At the RPBE on r2SCAN+rVV10 geometries level, one W atom on free-standing pristine monolayer 1T-TiS2 (remark: the same calculation in r2SCAN+rVV10 missed its lab check; a lower state that displaces an atom of the sheet isn't counted) shows a maximum binding energy over all sites, relative to the free atom (positive = bound) of 5.06 eV.

According to r2SCAN+rVV10, one Ru atom on free-standing pristine monolayer 1H-MoS2, at 6% biaxial tension (remark: this method missed its lab check) has a maximum binding energy over all sites, relative to the free atom (positive = bound) of 4.24 eV and an energy change on moving one Ru atom from the bulk to its most stable site of 2.43 eV.

At the rev-vdW-DF2 on r2SCAN+rVV10 geometries level, Mn single atom on pristine 1T-phase HfSe2 monolayer, free-standing (remark: the same calculation in r2SCAN+rVV10 missed its lab check; may not be converged) shows a maximum binding energy over all sites, relative to the free atom (positive = bound) of 2.30 eV and an ETS (through-sheet penetration, free atom = 0) of -0.54 eV.

At the r2SCAN meta-GGA level, the H-O pair (interstitial H and interstitial O) in Al (Fm-3m) (108-site supercell) (remark: not checked against measurements) shows a binding energy Eb in the most energetically favorable arrangement identified (positive values indicate attraction) of 0.171 eV.

At the HSE06+rVV10 on r2SCAN+rVV10 geometries level, one Hf atom on free-standing single-layer 1H-MoS2 with 3 vacant S columns around one ring (remark: the same calculation in r2SCAN+rVV10 missed its lab check) shows a maximum binding energy over all sites, relative to the free atom (positive = bound) of 7.79 eV, an ETS (through-sheet penetration, free atom = 0) of -5.36 eV, a most favourable site energy, adatom on the perfect sheet taken as zero of -5.16 eV and a transition-state energy for passing through the sheet, relative to an adatom on the pristine sheet of -2.72 eV.

At the HSE06+rVV10 on r2SCAN+rVV10 geometries level, one Ru atom on free-standing monolayer 1H-WS2 with a vacancy of one W and three of its S neighbours (cut from the upper face) (remark: the same calculation in r2SCAN+rVV10 missed its lab check) shows a maximum binding energy over all sites, relative to the free atom (positive = bound) of 7.08 eV and a most favourable site energy, adatom on the perfect sheet taken as zero of -4.86 eV.

At the rev-vdW-DF2 on r2SCAN+rVV10 geometries level, single W atom on free-standing monolayer 1H-MoS2 with one S of the top layer substituted by O (remark: the same calculation in r2SCAN+rVV10 missed its lab check; the atom pulls one of the sheet's from its place; a lower state that displaces an atom of the sheet isn't counted) shows a maximum binding energy over all sites, relative to the free atom (positive = bound) of 4.75 eV and a most favourable site energy, adatom on the perfect sheet taken as zero of -2.62 eV.

At the r2SCAN+rVV10 level, one Rh atom on free-standing monolayer h-BN with a six-atom hole (one ring) (remark: this method missed its lab check) shows a maximum binding energy over all sites, relative to the free atom (positive = bound) of 6.23 eV, an energy change on moving one Rh atom from the bulk to its most stable site of -0.44 eV and a most favourable site energy, adatom on the perfect sheet taken as zero of -5.23 eV.

At the r2SCAN meta-GGA level, the O-O pair (interstitial O) in CuAl2 (I4/mcm) (θ phase structure, 96-site supercell, 2.59 Å apart, sharing 2 host neighbours, each O beside 4 Al) (remark: not checked against measurements) shows an E_bind (> 0 attractive, < 0 repulsive) of 0.378 eV.

At the rev-vdW-DF2 on r2SCAN+rVV10 geometries level, a single N atom on pristine freestanding graphene (remark: barely checked against measurements) shows an atomic binding energy at the strongest binding site (free-atom reference, exothermic positive) of 0.79 eV and an energy relative to ½ N2 (at its deepest site) of 4.33 eV.

At the r2SCAN+rVV10 level, one Ga atom on a free-standing trigonal-prismatic (1H) WSe2 monolayer missing one Se atom from its upper face (remark: this method missed its lab check) shows a maximum binding energy over all sites, relative to the free atom (positive = bound) of 2.35 eV, an ETS (through-sheet penetration, free atom = 0) of 1.70 eV, an energy change on moving one Ga atom from the bulk to its most stable site of 0.69 eV, an ETS for penetration vs. bulk Ga of 4.73 eV, a most favourable site energy, adatom on the perfect sheet taken as zero of -1.49 eV and a transition-state energy for passing through the sheet, relative to an adatom on the pristine sheet of 2.55 eV.

According to PBEsol on rescaled r2SCAN geometries, a pair of oxygen atoms substituting for nickel in off-center positions in cubic nickel monoaluminide (No. 221) (CsCl type structure, 108-site supercell, 4.14 Å apart, on lattice sites 4.96 Å apart, sharing 1 host neighbour, each O beside 4 Al and 1 Ni) (remark: not checked against measurements; may include binding to the vacancy beside O; the interaction reaches far, so further shells and periodic images may matter) has an E_bind (> 0 attractive, < 0 repulsive) of 0.197 eV.

According to rev-vdW-DF2 on r2SCAN+rVV10 geometries, one Cr atom on free-standing monolayer 1H-MoSe2 with two neighbouring empty Se columns (remark: the same calculation in r2SCAN+rVV10 missed its lab check) has a maximum binding energy over all sites, relative to the free atom (positive = bound) of 3.36 eV, an ETS (through-sheet penetration, free atom = 0) of -3.03 eV, a most favourable site energy, adatom on the perfect sheet taken as zero of -2.21 eV and a transition-state energy for passing through the sheet, relative to an adatom on the pristine sheet of -1.89 eV.

According to RPBE on r2SCAN+rVV10 geometries, one Mo atom adsorbed on 4% biaxially tensile-strained free-standing pristine graphene (remark: the same calculation in r2SCAN+rVV10 missed its lab check) has a maximum binding energy over all sites, relative to the free atom (positive = bound) of -0.02 eV and an ETS (through-sheet penetration, free atom = 0) of 4.95 eV.

At the rev-vdW-DF2 on r2SCAN+rVV10 geometries level, single Cd atom on free-standing ML h-BN with an B-rich 5-7 tilt grain boundary (B-B bonds, misorientation 21.8°) (remark: the same calculation in r2SCAN+rVV10 missed its lab check) shows a maximum binding energy over all sites, relative to the free atom (positive = bound) of 0.16 eV, an ETS (through-sheet penetration, free atom = 0) of 7.36 eV, a most favourable site energy, adatom on the perfect sheet taken as zero of -0.03 eV and a transition-state energy for passing through the sheet, relative to an adatom on the pristine sheet of 7.49 eV.

At the r2SCAN+rVV10 level, one Ag atom on a free-standing octahedral (1T) ZrS2 monolayer missing one S atom from the upper face and a nearest S atom from the lower face (remark: this method missed its lab check; the empty opening is metastable) shows a maximum binding energy over all sites, relative to the free atom (positive = bound) of 2.94 eV, an ETS (through-sheet penetration, free atom = 0) of -1.58 eV, an energy change on moving one Ag atom from the bulk to its most stable site of 0.22 eV, an ETS for penetration vs. bulk Ag of 1.59 eV, a most favourable site energy, adatom on the perfect sheet taken as zero of -1.21 eV and a transition-state energy for passing through the sheet, relative to an adatom on the pristine sheet of 0.15 eV.

According to RPBE on r2SCAN+rVV10 geometries, lone Zr atom on a substrate-free h-BN monolayer with a four-atom hole left by taking out one N and its three nearest neighbours (remark: the same calculation in r2SCAN+rVV10 missed its lab check) has a maximum binding energy over all sites, relative to the free atom (positive = bound) of 12.32 eV and a most favourable site energy, adatom on the perfect sheet taken as zero of -11.85 eV.

At the rev-vdW-DF2 on r2SCAN+rVV10 geometries level, single Au atom on freestanding 1T-PtSe2 monolayer with one Se vacancy in the top Se layer (remark: the same calculation in r2SCAN+rVV10 missed its lab check) shows a maximum binding energy over all sites, relative to the free atom (positive = bound) of 3.13 eV, an ETS (through-sheet penetration, free atom = 0) of -0.75 eV, a most favourable site energy, adatom on the perfect sheet taken as zero of -1.73 eV and a transition-state energy for passing through the sheet, relative to an adatom on the pristine sheet of 0.64 eV.

At the rev-vdW-DF2 on r2SCAN+rVV10 geometries level, single Sr atom on freestanding pristine monolayer 1H-MoS2 (remark: the same calculation in r2SCAN+rVV10 missed its lab check) shows a maximum binding energy over all sites, relative to the free atom (positive = bound) of 1.19 eV and an ETS (through-sheet penetration, free atom = 0) of 6.26 eV.

At the rev-vdW-DF2 on r2SCAN+rVV10 geometries level, one H atom on free-standing monolayer h-BN with a four-atom hole (one N and its three neighbours) whose 6 rim atoms are replaced by O (remark: barely checked against measurements) shows an atomic binding energy at the strongest binding site (free-atom reference, exothermic positive) of 0.08 eV, an energy relative to ½ H2 (at its deepest site) of 2.34 eV and an energy relative to an adatom on the pristine sheet (at its deepest site) of -0.01 eV.

According to PBEsol on rescaled r2SCAN geometries, the Ag_Cu + O_i defect complex in cubic copper (No. 225) (108-site supercell, 3.01 Å apart, sharing 3 host neighbours, O beside 6 Cu) (remark: not checked against measurements) has an E_bind (> 0 attractive, < 0 repulsive) of 0.119 eV.

According to rev-vdW-DF2 on r2SCAN+rVV10 geometries, Li adatom on free-standing graphene with a F-passivated six-atom pore (one ring missing), one F on each of the 6 rim atoms (remark: the same calculation in r2SCAN+rVV10 missed its lab check) has a maximum binding energy over all sites, relative to the free atom (positive = bound) of 2.91 eV and a most favourable site energy, adatom on the perfect sheet taken as zero of -1.60 eV.

At the RPBE on rescaled r2SCAN geometries level, the Cu-C pair (Cu on Ir's site and interstitial C) in Ir (Fm-3m) (108-site supercell, 4.33 Å apart, sharing 1 host neighbour, C beside 6 Ir) (remark: not checked against measurements) shows an E_bind (> 0 attractive, < 0 repulsive) of 0.043 eV.

According to HSE06+rVV10 on r2SCAN+rVV10 geometries, one Cu atom on free-standing monolayer 1T-PtSe2 with two Se vacancies, one in each face and as close as they can be (remark: the same calculation in r2SCAN+rVV10 missed its lab check) has a maximum binding energy over all sites, relative to the free atom (positive = bound) of 3.65 eV and a most favourable site energy, adatom on the perfect sheet taken as zero of -1.94 eV.

According to RPBE on r2SCAN+rVV10 geometries, one Na adatom on freestanding perfect h-BN monolayer with the in-plane lattice expanded by 2% biaxially (remark: the same calculation in r2SCAN+rVV10 missed its lab check) has a maximum binding energy over all sites, relative to the free atom (positive = bound) of -0.02 eV and an ETS (through-sheet penetration, free atom = 0) of 9.10 eV.

According to RPBE on r2SCAN+rVV10 geometries, one Ni atom on free-standing pristine monolayer 1H-MoS2, at 6% biaxial tension (remark: the same calculation in r2SCAN+rVV10 missed its lab check) has a maximum binding energy over all sites, relative to the free atom (positive = bound) of 2.86 eV and an ETS (through-sheet penetration, free atom = 0) of -1.21 eV.

According to r2SCAN+rVV10, one Rh atom on free-standing graphene with a divacancy whose 4 rim atoms are replaced by N and O in turn (remark: this method missed its lab check) has a maximum binding energy over all sites, relative to the free atom (positive = bound) of 4.00 eV, an ETS (through-sheet penetration, free atom = 0) of -2.41 eV, an energy change on moving one Rh atom from the bulk to its most stable site of 1.79 eV, an ETS for penetration vs. bulk Rh of 3.37 eV, a most favourable site energy, adatom on the perfect sheet taken as zero of -2.61 eV and a transition-state energy for passing through the sheet, relative to an adatom on the pristine sheet of -1.02 eV.

According to HSE06+rVV10 on r2SCAN+rVV10 geometries, one Pd adatom on free-standing monolayer 1H-MoS2 with one Mo replaced by Nb (remark: the same calculation in r2SCAN+rVV10 missed its lab check) has a maximum binding energy over all sites, relative to the free atom (positive = bound) of 2.62 eV, an ETS (through-sheet penetration, free atom = 0) of 2.27 eV, a most favourable site energy, adatom on the perfect sheet taken as zero of -0.47 eV and a transition-state energy for passing through the sheet, relative to an adatom on the pristine sheet of 4.42 eV.

According to rev-vdW-DF2 on r2SCAN+rVV10 geometries, single Cr atom on freestanding 1H-WSe2 monolayer with two adjacent Se vacancies in the top Se layer (remark: the same calculation in r2SCAN+rVV10 missed its lab check) has a maximum binding energy over all sites, relative to the free atom (positive = bound) of 2.86 eV, an ETS (through-sheet penetration, free atom = 0) of -0.27 eV, a most favourable site energy, adatom on the perfect sheet taken as zero of -1.98 eV and a transition-state energy for passing through the sheet, relative to an adatom on the pristine sheet of 0.61 eV.

According to r2SCAN+rVV10, lone rhenium adatom on suspended monolayer graphene with a subnanometre pore of one missing C6 ring, its 6 rim atoms replaced by oxygen (remark: this method missed its lab check; a second code binds it more weakly; a lower state that displaces an atom of the sheet isn't counted) has a maximum binding energy over all sites, relative to the free atom (positive = bound) of 2.34 eV.

At the r2SCAN+rVV10 level, one Sc atom on a free-standing trigonal-prismatic (1H) WS2 monolayer missing one S atom from its upper face (remark: this method missed its lab check) shows a maximum binding energy over all sites, relative to the free atom (positive = bound) of 4.94 eV, an ETS (through-sheet penetration, free atom = 0) of 1.44 eV, an energy change on moving one Sc atom from the bulk to its most stable site of -0.75 eV, an ETS for penetration vs. bulk Sc of 5.63 eV, a most favourable site energy, adatom on the perfect sheet taken as zero of -3.07 eV and a transition-state energy for passing through the sheet, relative to an adatom on the pristine sheet of 3.30 eV.

According to rev-vdW-DF2 on r2SCAN+rVV10 geometries, single In atom on freestanding monolayer 1H-WSe2 with one W and three adjacent Se atoms removed from the upper face (remark: the same calculation in r2SCAN+rVV10 missed its lab check) has a maximum binding energy over all sites, relative to the free atom (positive = bound) of 2.35 eV, an ETS (through-sheet penetration, free atom = 0) of -1.83 eV, a most favourable site energy, adatom on the perfect sheet taken as zero of -1.64 eV and a transition-state energy for passing through the sheet, relative to an adatom on the pristine sheet of -1.12 eV.